Pb3WO6 (R-3) was studied in r2SCAN, where its volume equals 17 Å³ per atom.